ferroelectric orthorhombic hafnia, La(Hf)-F(O) pair, charge +1, spin 1/2, on the O site with 3 Hf at a mean 2.10 Å, about C1 symmetry, nucleus: Hf with 7 O at 2.02 to 2.26 Å, 2.1 Å from the atom with the most spin
functional: HSE06
remark: a lower, rearranged state exists; the electron may be partly the host's own; the isotropic part lacks core polarization
isotropic hyperfine coupling constant of ¹⁷⁷Hf: -25.4 MHz
dipolar ¹⁷⁷Hf hyperfine coupling constant T (A∥ = a_iso + 2T): -0.85 MHz